{"formula": "aqueous ligand substitution [TaO(OH)4(H2O)]⁻ + C6H6O → [Ta(C6H5O)(OH)5]⁻ + H2O", "case": "ligand, in any protonation state: phenolate", "xc": "PBE0-D3(BJ)/SMD//B3LYP-D4 with no outer waters", "remark": "not checked against measurements, and ωB97M-V/SMD's mean absolute error on binding constants is 9.3 log units", "log10 equilibrium constant (25 °C)": 1.6}
{"formula": "HfZrO4", "sg": "Pc", "case": "interstitial N, net spin 1 μB at charge -2 and 0 μB at charge -3", "xc": "HSE06", "remark": "one charge is never the lowest (negative U); the same atoms are lower as another defect; the host also self-traps holes; such barriers missed their lab check, and real ones can be far lower", "ΔEb for h⁺ capture (Marcus), initial charge state -3 [eV]": 0.22}
{"formula": "NiAl", "sg": "Pm-3m", "case": "randomly placed Ar atoms on Al sites, 6.1 per 100 lattice sites, or 12% of the Al sites", "xc": "PBEsol", "remark": "the lattice partly rebuilt itself on relaxing; a cell changed shape, which a film might not allow", "N(EF) [states/(eV atom)]": 0.45}
{"formula": "β-Ga2O3", "sg": "C2/m", "case": "S on O's site, threefold (two octahedral Ga neighbors) O site, charge +2, S relaxed off the site, no free-carrier scattering, 1e20 defects/cm³, averaged over directions", "xc": "HSE06 (partly with r2SCAN force constants) + T-matrix and Boltzmann transport", "remark": "the same calculation in r2SCAN missed its lab check on dopants that give free carriers; the defect's scattering is probably a little low; probably a little high, from the phonon mesh", "reduction in lattice thermal conductivity at 300 K [%]": 19, "additional thermal resistivity at 300 K [m K/kW]": 15}
{"formula": "α-gallium nitride", "case": "substitutional calcium on the gallium site next to substitutional beryllium on the gallium site, charge -1, spin 1/2, about C1 symmetry", "xc": "HSE06", "total spin population on the Be atoms [electrons]": -0.01, "total spin population on the Ca atoms [electrons]": 0.05, "total spin population on the Ga atoms [electrons]": -0.01, "total spin population on the N atoms [electrons]": 0.97}
{"formula": "a shorted capacitor of tetragonal (P4mm) PbZr0.5Ti0.5O3 (001) between Co-ended CoAl(001) electrodes", "case": "16 cation planes thick, ending in (Zr,Ti)O2 below and PbO above, ordered alloy, CsCl-type CoAl strained to fit the film, abrupt single-domain model, polarized toward the top interface", "xc": "r2SCAN+rVV10", "remark": "not checked against measurements; sensitive to spin", "electric flux density at the center of the film [μC cm⁻²]": 75.8}
{"formula": "reaction of the H2F3⁻ anion with Si(OSiH3)(OH)F–OSiH3 (model compound for SiO2) that cleaves the Si–O linkage in water", "case": "3 further explicit waters, etchant at 1 mol/L, associative path", "xc": "ωB97M-V/SMD//B3LYP-D4", "remark": "this method missed its lab check", "gas-phase electronic contribution to the activation free energy at 25 °C [kJ/mol]": -97.9, "continuum solvation contribution to the Gibbs energy of activation at 25 °C [kJ/mol]": 56.6, "zero-point component ΔE_ZPE of the Gibbs activation energy at 25 °C [kJ/mol]": 15.1, "thermal contribution to the activation enthalpy (excluding zero-point energy) at 25 °C [kJ/mol]": -2.4, "−TΔ‡S (25 °C) [kJ/mol]": 63.5}
{"formula": "amorphous In-Ga-Zn oxide (In:Ga:Zn = 1:4:1)", "case": "O atom (of a hydroxyl; neighbours Ga at 1.85 Å (which has 4 O), Ga at 1.87 Å (5 O); H at 1.062 Å; 1.06 Å from the defect) at interstitial H (charge -1; as a hydroxyl; nearest metals Ga at 2.3 Å, Ga at 2.5 Å, Ga at 2.5 Å, Ga at 2.9 Å and In at 3.3 Å)", "xc": "LAK on r2SCAN geometries", "remark": "such values missed their lab check; a learned potential made the glass; metals trap two of the electrons, and in HSE06 such forms are almost never as stable as charge +1; includes a lasting rearrangement of the glass", "¹⁷O quadrupolar coupling constant C_Q [MHz]": 5.03, "EFG tensor asymmetry": 0.23}
{"formula": "W (tungsten)", "sg": "Im-3m", "case": "(5 0 1) slab, unreconstructed, vicinal to (100)", "xc": "RPBE on rescaled PBEsol geometries", "remark": "not checked against measurements", "work function Φ [eV]": 3.87, "lab value": "W (Im-3m): work function = 4.55 eV (thermionic)"}
{"formula": "gas-phase dissociative ionization e⁻ + CoCp(CO)(NCMe) → Co(CO)(NCMe) + Cp⁺ + 2 e⁻", "case": "NCMe: acetonitrile", "xc": "B2GP-PLYP-D3(BJ)//ωB97X-D3(BJ)", "remark": "not checked against measurements; a ground state's spin is unsure; spin-contaminated", "minimum energy thermochemically required for the reaction at 0 K [eV]": 11.11}
{"formula": "bare Ta(110)", "case": "ordered monolayer of the carboxylic acid C13H10O2 (R-COOH → RCOO* + ½ H2, R = biphenyl-4-yl), 5.21 molecules per nm², 2 per cell", "xc": "BEEF-vdW on rev-vdW-DF2 geometries", "remark": "this kind of calculation missed its lab check; such changes were mostly too negative; a carboxylate has bent over, and binds through its carbon too", "work function shift relative to the uncoated surface [eV]": -1.43}
{"formula": "ZrSiO4 (zirconium silicate)", "sg": "I4_1/amd", "case": "substitutional nitrogen on the oxygen site next to substitutional lanthanum on the zirconium site, in its lowest form at each charge", "xc": "DD-r2SCAN", "remark": "the spin is unsure; not checked against measurements", "relaxation volume in charge state 0 [Å³]": 19.9}
{"formula": "amorphous oxide of Ga and Zn in the atomic ratio 5:1", "case": "Ga atom (bonded to 4 O; 2.73 Å from the defect) at interstitial H (charge +1; as a hydroxyl; nearest metals Ga at 2.3 Å, Zn at 2.3 Å, Ga at 2.6 Å, Ga at 2.7 Å and Ga at 2.8 Å)", "xc": "HSE06 on r2SCAN geometries", "remark": "such values missed their lab check; a learned potential made the glass; includes a lasting rearrangement of the glass", "⁷¹Ga quadrupolar coupling constant C_Q [MHz]": 26.9}
{"formula": "N on O's site with added H near the interface of amorphous Al2O3 on amorphous InGaZnO4", "case": "0.2 Å into the amorphous InGaZnO4 from interface 1", "xc": "HISS", "remark": "one site in one model; a metastable level in HSE06; the glass itself may hold the carrier; the passivant doesn't stay bonded at the defect; includes a wider rearrangement of the stack; the same calculation in HSE06 missed its lab check", "defect level (+3/+2) above EV of a-InGaZnO4 [eV]": 2.73, "defect level (+2/+1) above EV of a-InGaZnO4 [eV]": 2.56}
{"formula": "amorphous 4:2:3 indium-gallium-zinc oxide", "case": "In atom (neighbours O at 2.14, 2.15, 2.18, 2.23, 2.23 and 2.37 Å; nearest metal Zn at 3.02 Å; 4.8 Å from the defect) at an O vacancy with one H 2.8 Å away (charge 0; as H on metal; the missing O was bonded to 2 In and 1 Ga; the metals nearest to the vacant site are Ga at 1.8 Å, Ga at 2.3 Å, In at 2.4 Å, Zn at 2.5 Å and In at 2.9 Å)", "xc": "r2SCAN", "remark": "not checked against measurements; a learned potential made the glass; it may ionize in a larger cell; this method's Ga and In couplings were 30 to 70% too small in two measured radicals; the isotropic part lacks core polarization; this form is never the stable one in HSE06", "Fermi contact term for ¹¹⁵In [MHz]": 107, "¹¹⁵In hyperfine interaction along the principal axis of weakest coupling [MHz]": 105, "¹¹⁵In A-tensor principal value (middle by absolute value) [MHz]": 105, "¹¹⁵In A-tensor principal value (largest by absolute value) [MHz]": 112}
{"formula": "amorphous In-Ga oxide (In:Ga = 1:1)", "case": "In atom (with a share of the trapped electrons; neighbours O at 2.06, 2.15 and 2.15 Å; nearest metal Ga at 2.57 Å; 1.32 Å from the defect) at an O vacancy (charge 0; the missing O was bonded to 1 In and 2 Ga; nearest metals In at 1.3 Å, Ga at 1.6 Å, In at 3.5 Å, Ga at 3.5 Å and Ga at 3.5 Å)", "xc": "r2SCAN ΔSCF", "remark": "not checked against measurements; a learned potential made the glass; includes a lasting rearrangement of the glass", "XPS chemical shift ΔEb of the In 3d level relative to its mean in the defect-free film [eV]": -0.07}
{"formula": "gas-phase ligand exchange Mo((CH3)3CN)2(N(CH3)2)2 + Al(CH3)3 → Mo((CH3)3CN)2(N(CH3)2)(CH3) + Al(N(CH3)2)(CH3)2", "xc": "ωB97X-D3(BJ)", "S(products) − S(reactants) at 298 K and 1 bar [J/(mol K)]": -10.0, "vibrational zero-point term in ΔrH [kJ/mol]": 5.8}
{"formula": "monoclinic hafnium oxide", "sg": "P2_1/c", "case": "substitutional tantalum on the hafnium site next to substitutional sulfur on the oxygen site, charge 0, spin 1/2, on the O site with 3 Hf at a mean 2.08 Å, about C1 symmetry, nucleus: S with 1 Ta at 2.32 Å, 2 Hf at 2.38 to 2.53 Å and 1 O at 2.66 Å, part of the defect, 2.32 Å from the atom with the most spin", "xc": "PBEsol on HSE06 geometries", "remark": "the sign means little, as η is near 1", "³³S nuclear quadrupole coupling constant [MHz]": -7.01}
{"formula": "amorphous oxide of In and Ga in the atomic ratio 1:5", "case": "O atom (bonded to 3 Ga; 3.00 Å from the defect) at an O vacancy holding one H (charge -1; as H on metal; the missing O was bonded to 1 In and 2 Ga; nearest metals Ga at 1.8 Å, In at 2.1 Å, Ga at 2.1 Å, Ga at 3.4 Å and Ga at 3.6 Å)", "xc": "r2SCAN", "remark": "not checked against measurements; a learned potential made the glass; metals trap two of the electrons, and in HSE06 such forms are almost never as stable as charge +1; without the cell's charged background, about 0.2 eV higher per unit of positive charge; with the core hole its sign may differ", "initial-state ΔBE(O 1s) vs. the O mean in the defect-free film [eV]": -0.68, "initial-state contribution to the O 1s binding energy shift, referenced to the same atom with no defect present [eV]": -0.23}
{"formula": "elementary step CH3CH(CH3)OH* → CH3CH(CH3)O* + H* on PF3-covered Mo(110) with 3.6 preadsorbed PF3 per nm²", "case": "1.12 nm² cell", "xc": "rev-vdW-DF2", "remark": "this method missed its lab check on clean surfaces' barriers", "energy barrier for the surface reaction from the adsorbed initial state [eV]": 0.44, "ΔETS relative to the clean surface (gas-phase reference for both) [eV]": -0.20}
{"formula": "amorphous oxide of Ga and Zn in the atomic ratio 2:1", "case": "O atom (neighbours Zn at 1.95 Å (which has 4 O), Ga at 2.02 Å (4 O), Zn at 2.05 Å (4 O), Zn at 2.12 Å (4 O); 3.97 Å from the defect) at an O vacancy (charge +2; the missing O was bonded to 3 Ga; nearest metals Ga at 2.5 Å, Ga at 3.3 Å, Zn at 3.3 Å, Zn at 3.4 Å and Ga at 3.5 Å)", "xc": "LAK on r2SCAN geometries", "remark": "such values missed their lab check; a learned potential made the glass; includes a lasting rearrangement of the glass", "¹⁷O quadrupolar coupling constant C_Q [MHz]": -3.77, "EFG tensor asymmetry": 0.48}
{"formula": "AlN(10-10) with one OH on each top Al and one H on each top N, after 2.2 OH per nm² are replaced by Br", "case": "0.93 nm² cell", "xc": "r2SCAN+rVV10", "remark": "the starting surface has a lower form", "avg. Bader partial charge, added Br on 1 Al [e]": -0.79, "mean Br-Al bond distance for added Br coordinated to 1 Al [angstrom]": 2.319}
{"formula": "(101) face of α-cristobalite (SiO2) bearing 4.9 single silanols (≡Si–OH) per square nanometre", "case": "reaction Y-O-H* + InMe3 → Y-O-InMe2* + CH4 (next cycle's ligand exchange; following O-H* + YCp3 → O-Y(C5H5)2* + CpH and then O-Y(C5H5)2* + H2O → O-Y(C5H5)(OH)* + CpH and then O-Y(C5H5)(OH)* + H2O → O-Y(OH)2* + CpH; the grafted Y is bonded to three O and one OH of the surface), 1.63 nm² cell", "xc": "r2SCAN+rVV10", "remark": "a surface group had already gained or lost an atom, unlike in the equation; the reference surface relaxed to a lower form; the starting fragment isn't quite the equation's", "highest occupied level of the slab relative to the vacuum level before the reaction [eV]": -6.71, "E_LUMO of the slab vs. vacuum (before the step) [eV]": -1.50, "outward dipole moment of the cell at the transition state relative to the unreacted surface [e Å]": -0.30}
{"formula": "tetragonal PbTiO3(001) film (space group P4mm) between two short-circuited SrO-terminated SrRuO3(001) electrodes", "case": "17 cation planes thick, ending in TiO2, cubic perovskite SrRuO3 strained to fit the film, abrupt single-domain model, with Nb in place of all the outermost cations at its top interface, polarized away from the top interface, planes counted from the interface that the polarization points away from", "xc": "r2SCAN+rVV10", "remark": "not checked against measurements", "layer-projected DOS at the Fermi energy, cation layer 13 [per eV per cation]": 0.36, "layer-projected DOS at the Fermi energy, cation layer 14 [per eV per cation]": 0.0051, "layer-projected DOS at the Fermi energy, cation layer 15 [per eV per cation]": 0.54, "layer-projected DOS at the Fermi energy, cation layer 16 [per eV per cation]": 0.0064, "layer-projected DOS at the Fermi energy, cation layer 17 [per eV per cation]": 0.42}
{"formula": "orthorhombic Hf0.5Zr0.5O2 between TiN(111) electrodes with 5.6 more O per nm²", "case": "O atom (bonded to 3 Ti at 2.20 to 2.27 Å and 2 Zr at 2.30 to 2.37 Å; 3.0 Å from the defect's centre; 1.4 Å outside the electrode's outer plane that the polarization points away from) at N on O's site (1.3 Å outside the electrode's outer plane that the polarization points away from) in a stack", "xc": "r2SCAN ΔSCF", "remark": "atoms' shifts narrowly missed their lab check; one small model of the interface; the oxide has a head-to-head domain wall; the shift's zero is unsure by a few tenths of an eV", "ΔEB(O 1s) relative to the mean defect-free o-Hf0.5Zr0.5O2 line at 3–5.5 Å from the metal [eV]": -0.39}
{"formula": "amorphous-phase Al3O3N", "case": "reaction Al-N + NH3 → Al-NH2 + H-N of one molecule with one Al-N bond, at one 1.92 Å bond picked as typical, with the attacked Al bonded to 2 O and 2 N, and the leaving N to 4 Al at angles of 100°, 101° and 113° to the bond, at the transition state", "xc": "r2SCAN+rVV10", "remark": "a learned potential made the glass; other bonds change too", "partial charge of the attacked aluminum from Bader analysis [e]": 2.46, "QTAIM charge of the leaving N atom [e]": -2.15, "net atomic charge of the molecule's N from Bader analysis [e]": -1.59, "Bader effective charge of the H atom that undergoes transfer [e]": 0.39}
{"formula": "freestanding ZrO2 membrane with (-111) faces and 6 cation layers, derived from the monoclinic P21/c polymorph", "case": "with 2 H2O taken up on each face, doped with 2 N for O and 1 O vacancy per 44 Å² cell, dopants in the middle layers", "xc": "PBEsol on r2SCAN+rVV10 geometries", "remark": "not checked against measurements; sensitive to the arrangement of H", "absolute value of the change in the vacuum potential jump on dopant incorporation [eV]": 0.21}
{"formula": "CF3CO adsorbed on the Ir(100) surface", "xc": "r2SCAN+rVV10//rev-vdW-DF2", "remark": "the same calculation in rev-vdW-DF2 missed its lab check", "ΔE_form (ref. H2O(g), CH4(g), HF(g), H2(g)) [eV]": 3.20}
{"formula": "amorphous 1:3:6 indium-gallium-zinc oxide", "case": "O atom (bonded to 3 Ga; to 3 Ga and 1 Zn without the defect; 2.34 Å from the defect) at an O vacancy (charge 0; the missing O was bonded to 1 Ga and 3 Zn; nearest metals Zn at 1.5 Å, Ga at 2.2 Å, Zn at 2.4 Å, Zn at 2.6 Å and Ga at 3.1 Å)", "xc": "r2SCAN", "remark": "such values missed their lab check; a learned potential made the glass; it may ionize in a larger cell", "¹⁷O quadrupolar coupling constant C_Q [MHz]": 5.86, "EFG tensor asymmetry": 0.21}
{"formula": "Si2H6* + Cl* → SiH3SiH2* + HCl* on Ni/Si-terminated NiSi(111) with 6.9 Cl·nm⁻² preadsorbed", "case": "1.16 nm² cell", "xc": "RPBE//rev-vdW-DF2", "remark": "not checked against measurements; the layer rearranges into a higher form than its reference, and a lower one may exist", "ΔEr (each adsorbed species calculated separately) [eV]": 0.07}
{"formula": "reaction Hf(NH2)Cp2* → HfCp2* + NH2* on Hf/N-terminated HfN(100)", "xc": "optB88-vdW//rev-vdW-DF2", "remark": "the same calculation in rev-vdW-DF2 missed its lab check", "energy barrier for the surface reaction from the adsorbed initial state [eV]": 1.15}
{"formula": "zircon-type hafnium silicate", "case": "substitutional cobalt on the hafnium site, in its lowest form at each charge", "xc": "HSE06", "remark": "the supercell may bias an open shell's anisotropy; not checked against measurements", "lowest of the three principal elastic dipole components, charge -1, Fermi level pinned to the VBM (positive = lattice dilation) [eV]": -8.4, "middle of the three eigenvalues of the elastic dipole P, charge state q = -1, Fermi level pinned at the VBM, P > 0 for expansion [eV]": -4.6, "largest principal elastic dipole component, q = -1, Fermi level referenced to and set at the VBM (positive sign for lattice dilation) [eV]": 2.1}